Calculated properties

We ran Boltzmann equation in PET-MAD, on a structure that the potential relaxed and DFT didn't on CuAuWTe4 in No. 112 (temperature: 300) and found that its ratio of coherences' conductivity κC to total lattice thermal conductivity at 300 K (Boltzmann equation, machine-learned force field) is 5.12 %, its relative contribution of four-phonon processes to the scattering of heat-carrying modes at 300 K, from the Boltzmann transport equation with a machine-learned potential is 12.1 %, its phonon mean-free-path at a normalised accumulated thermal conductivity of 0.5 at 300 K (Peierls–Boltzmann equation, ML interatomic potential) is 29.4 nm, its lattice thermal conductivity κa at 300 K (Boltzmann transport, ML potential) is 1.06 W/m·K, its MLIP-based phonon thermal conductivity in the b direction at 300 K from Boltzmann transport theory is 1.06 W/m·K and its κL along c at 300 K (MLIP-BTE) is 1.73 W/m·K. We ran DFT (r2SCAN) on SiBCP in No. 156 and found that its shear modulus μ is 186 GPa and its modulus of elasticity in tension is 421 GPa. When P4Se3 in R3m is calculated with DFT (r2SCAN), the theoretical density is 2.91 g cm⁻³, the E_hull (compound itself excluded from the hull) is 19 meV per atom and the atomisation energy per atom is 3.09 eV per atom. When Na2N2O3 in No. 2 is calculated with hybrid DFT (HSE06), the calculated Eg (direct) is 4.24 eV. We ran r²SCANh, of the electrons alone, at long wavelengths on CsRb3Hf4Ge3O16 in P1 and found that its index of refraction (n) is 1.582 and its double refraction is 0.011. When GaGe2SbTe6 in No. 146 (temperature: 300) is calculated with Boltzmann equation in r²SCAN+rVV10, the κl,avg (300 K, phonon BTE, r2SCAN) is 1.23 W/m·K, the 300 K lattice thermal conductivity (LTC) in the lowest-κ direction from r2SCAN Boltzmann transport calculations is 0.67 W/m·K, the ratio of largest to smallest principal lattice thermal conductivity at 300 K from the phonon Boltzmann equation at the r²SCAN level is 2.25, the average frequency-normalised phonon linewidth at 300 K (Boltzmann transport, r2SCAN) is 3.90 % and the fractional contribution of intermode tunnelling to κph at T = 300 K from the phonon Boltzmann equation in r2SCAN is 10.00 %. We ran DFT (r2SCAN) on Be5NiTe6 in P42/mmc (temperature: 300) and found that its κL along c at 300 K (r2SCAN-BTE) is 8.09 W/m·K. We ran DFT (r2SCAN) on NbO(PO4) in No. 33 and found that its high-frequency dielectric constant is 3.32, its frequency of the lowest-lying optic mode at the zone centre is 21 cm-1, its max. Gamma-point phonon frequency (incl. LO/TO splitting) is 1158 cm-1 and its mean polar phonon frequency is 58 cm-1.